Simulation summary

Crystal  Symmetry  System  Theory  Remark  Result
otherwise H-terminated Ge(110)  -  reaction I* + H* → HI(g) (recombinative desorption) at two bonded surface atoms (Ge-I and Ge-H), 1.36 nm² supercell  transition-state theory on r²SCAN+rVV10  this method missed its lab check on barriers; the products lie above the transition state  lg(k/s⁻¹) at 300 °C -3.8; lg(k/s⁻¹) at 400 °C -1.3; lg(k/s⁻¹) at 500 °C 0.7
individual cobalt adatom on a two-monolayer pseudomorphic copper film on Rh(111)  -  -  GGA-PBEsol  the added element's arrangement is assumed  closest Cu separation at the energetically most favourable adsorption site 2.31 Å; zad − z_top(clean) at the lowest-energy site 1.59 Å; atoms-in-molecules (AIM) charge at the lowest-energy site 0.11 e; abs(ms) of the adatom from Hirshfeld partitioning, lowest-energy adsorption site 2.05 Bohr magnetons; energy of the hcp hollow relative to the fcc hollow -0.020 eV
organosilicate glass (SiCOH) with CH3/Si = 1/3 (Si₃₀C₁₀O₅₅H₃₀ model)  -  reaction Si-O + CH3OH → Si-OCH3 + H-O of one molecule with one Si-O bond, single 1.63 Å bond picked for low TS energy, attacked Si 4-fold coordinated by O, leaving O 2-fold coordinated by Si, bond angle at that O 126°  r²SCAN+rVV10  this method missed its lab check on reaction energies; the glass is a bond-switching model  ΔrE relative to the infinitely separated molecule and glass, negative if exoergic -0.35 eV
trigonal W₂C (tungsten hemicarbide)  P3̄1m, trigonal  F at an interstitial site, energetically preferred site, F with 8 C and 6 W neighbors, HF as the F source, H₂ released  RPBE on rescaled r²SCAN geometries  not checked against measurements  solution energy E_sol excluding zero-point energy 3.38 eV; solution energy including r2SCAN zero-point energy 3.30 eV
cubic BN (boron nitride)  F4̄3m, cubic  Ag at an interstitial site  HSE  the guest may have taken a host atom's site  d_min(Ag–N), q = +1 1.93 Å; d_min(Ag–N), q = -1 1.91 Å; d_min(Ag–N), q = -3 1.91 Å
reaction Cu(hfac)(cod)(g) + 7/6 [AlH(CH3)2]3(g) → CuAl2(s) + Al(hfac)(CH3)2(g) + 1/2 Al(CH3)3(g) + cod(g) + 7/2 CH4(g)  -  cod: 1,5-cyclooctadiene, hfac: hexafluoroacetylacetonate  ωB97M-V with measured sublimation enthalpies and rev-vdW-DF2's formation energy of the solid  this method missed its lab check  reaction enthalpy at 298 K -3.02 eV
wurtzite gallium mononitride  P6₃mc, hexagonal  Bi substituting for Ga, net charge +2 e  HSE  from a small supercell, whose images affect the defect strongly  interatomic separation r(Bi-N) for the 3 N atoms closest to Bi 2.08 Å; spring constant along the Bi–N axis for each of the 3 nearest N atoms 14.5 eV/Å²; distance between Bi and its 4th closest N neighbour 2.10 Å; spring constant along the line from bismuth to the 4th closest nitrogen atom 13.3 eV/Å²
hydroxyl-covered m-HfO₂(1̄11) with terminal OH at 2.3/nm², bridging OH at 2.3/nm² and H₂O at 2.3/nm²  -  surface O atom (bonded to 2 Hf, and to Si of the adsorbate; 1.2 Å below the adsorbate-free surface's top heavy atom) beside reacted Si2Cl6 (split into Cl4Si2 (on O) and 2 × Cl (on Hf)), surface concentration Γ = 0.76 nm⁻²  r²SCAN+rVV10  other products may be lower  minimum bond distance r_min(O–Hf) 2.23 Å; max. O-Hf bond distance 2.43 Å; r(O_surf–Si_ads) 1.66 Å